Simulation summary

## an extra Mg atom in organosilicate glass (SiCOH) with CH2 as a quarter of its bridges, charge 0, mean over cells
r²SCAN+rVV10 on r²SCAN geometries results
remark: not checked against measurements; the glass is a bond-switching model; charge or spin leaves the guest in some cells; a lower path may be missing
barrier to diffuse 10 Å from its lowest-energy site: 2.35 eV

## Si–O bond cleavage in SiF3-OSi(OH)3 (SiO2 cluster model) by OH⁻ and N(CH3)4⁺ in aqueous solution, 3 further explicit waters, etchant at 1 mol/L, its parts already together, associative path
ωB97M-V/C-PCM//B3LYP-D4 results
remark: this method missed its lab check; the vibrations don't confirm a saddle
ΔG(TS4) vs. separated reactants (Si–O cleavage, 25 °C): -47.8 kJ/mol

## Si(100)(2×1)-H, one H atop each dimer atom, etch step (*Si)2(*SiH)SiH + Br2(g) → (*Si)2(*SiH)SiBr + HBr(g) (Br2 replacing H), 1.18 nm² cell
HSE06-D3(BJ)//r²SCAN+rVV10 results
remark: r2SCAN+rVV10 missed its lab check on barriers; a lower path may exist; a spin crossing wasn't calculated; a structure isn't fully relaxed; its electronic state is in doubt; other bonds change too; the saddle covers only part of the step
forward activation barrier from an intermediate state: 1.69 eV
TS energy relative to separated reactants: 0.58 eV
backward barrier from the adsorbed product state: 2.86 eV

## Ru (0001), bare, full inhibitor layer of 1,3-dimethylimidazol-2-ylidene (bound by IMe → C5H7N2* + ½ H2), 1.57 nm² cell, 3.8 molecules per nm²
optB88-vdW//r²SCAN+rVV10 results
remark: r2SCAN+rVV10 missed its lab check on layers' densities and losses
mean reaction energy, ΔE_rxn, per molecule: -1.89 eV
reaction energy for returning the most weakly bound molecule to the layer: -0.69 eV

## fluorine-terminated m-HfO2(-111) with a F surface density of 18.3 nm⁻², ligand transfer F* + HI → I* + HF, which hands I to a top Hf atom (originally bonded to 5 F and 3 O), 1.31 nm² cell
ωB97M-V//r²SCAN+rVV10 results
remark: r2SCAN+rVV10 missed its lab check on barriers; a lower path may exist; the starting site has a lower form; the surface is metastable, as it has a lower form
ΔE‡ relative to the adsorbed state: 0.95 eV
TS energy relative to separated reactants: 0.54 eV
backward barrier from the adsorbed product state: 0.34 eV
Ea,overall (largest rise from any state to a later one, incl. desorption): 1.00 eV

## gas-phase electron-impact dissociative ionization e + TiF4(PH3) → TiF4⁺ + PH3 + 2e
ωB97M-V//ωB97X-D3(BJ) results
remark: not checked against measurements
reaction threshold energy from thermochemistry at 0 K: 14.55 eV

## HNMe2 adsorbed on amorphous InGaZnO4 with 6.9 OH per nm², coverage 0.86 per nm², intact
ωB97M-V//r²SCAN+rVV10 results
remark: not checked against measurements; one small patch, and a learned potential made the glass; the surface is metastable, as it has a lower form
energy of adsorption, negative when adsorption is favorable: -1.25 eV

## α-quartz SiO2 [P3221], C on Si's site next to Ga on Si's site, charge 0, spin 1/2, about C1 symmetry, nucleus: Ga with 4 O at 1.77 to 1.95 Å, part of the defect, 3.55 Å from the atom with the most spin
PBEsol on HSE06 geometries results
remark: the isotropic part lacks core polarization
isotropic hyperfine parameter a(⁶⁹Ga): 0.10 MHz
⁶⁹Ga anisotropic hyperfine parameter b (A∥ = a + 2b): 0.37 MHz

## bare (0001) face of beta-Si3N4, C atom (bonded to H, 2 C and Ru; one of 8 alike) of intact adsorbed RuCp2, coverage 0.67 per nm²
PBEsol ΔSCF on r²SCAN+rVV10 geometries results
remark: its lab check passed, but had no case like this; the surface is metastable, as it has a lower form; partly dissociated, with a bond stretched by over 18%
carbon 1s ionisation energy referred to the adsorbate-free surface's vacuum level after calibration against a single measured line: 291.45 eV

## orthorhombic dicobalt phosphide
RPBE//rev-vdW-DF2 results
remark: not checked against measurements; a lower electronic state may exist
harmonic formation enthalpy at 298 K relative to solid Co and black P: -0.470 eV/atom

## bare Rh(111) facet, reaction AlCl3 → AlCl2* + Cl* (dissociative adsorption), 0.99 nm² cell
r²SCAN+rVV10 results
remark: this method missed its lab check on barriers; r2SCAN+rVV10's magnetism here may be an artefact
transition-state energy relative to the adsorbed state: 0.09 eV
transition state energy with respect to the isolated reactants: -2.41 eV
reverse activation barrier Ea(rev): 0.19 eV

## elementary step HN(CH3)2* → N(CH3)2* + H* on the Si-terminated (210) surface of HfSi (cell with b < c < a)
harmonic transition-state theory on r²SCAN+rVV10//rev-vdW-DF2 results
remark: the same calculation in rev-vdW-DF2 missed its lab check on barriers
log₁₀ of the forward rate constant kf (s⁻¹) at 200 °C: 3.0
log₁₀ of the forward rate constant kf (s⁻¹) at 300 °C: 4.8
log₁₀ of the forward rate constant kf (s⁻¹) at 400 °C: 6.2
log10 of the reverse rate coefficient in s⁻¹ per surface site at 300 °C, for unit coverages of the reacting species: 7.1
base-10 logarithm of the reactive sticking coefficient at 300 °C: 0.0

## gaseous Ga(SiH3), name: (silyl)gallium
ωB97M-V without VV10//ωB97X-D3(BJ) results
molecular dipole moment: 1.59 D

## WF6 adsorbed on hydroxylated β-Ga2O3(010), with 5.8 terminal OH and 5.8 bridging OH per nm², coverage 0.73 per nm², intact
r²SCAN+rVV10 results
remark: at best metastable, as a reacted form is lower in r2SCAN+rVV10; a bond of the surface opens
adsorbate net charge from Bader analysis: -0.54 e
ΔE_vac on adsorption: 0.33 eV

## reaction Al(acac)(CH3)* → Al(CH3)* + acac* on Mo(321), acac: acetylacetonate
harmonic transition-state theory on RPBE//rev-vdW-DF2 results
log₁₀ of the forward rate constant kf (s⁻¹) at 200 °C: -1.5
log₁₀ of the forward rate constant kf (s⁻¹) at 300 °C: 1.1
log₁₀ of the forward rate constant kf (s⁻¹) at 400 °C: 2.9
log10 of the reverse rate coefficient in s⁻¹ per surface site at 300 °C, for unit coverages of the reacting species: 0.0

## W(110) + 0.9 Br nm⁻² (terrace), etch step *WBr2 + *Br → WBr3(g) (the W is an adatom, and takes Br from the terrace), 1.13 nm² cell
r²SCAN+rVV10 results
remark: not checked against measurements
reaction energy with the products still adsorbed: 1.16 eV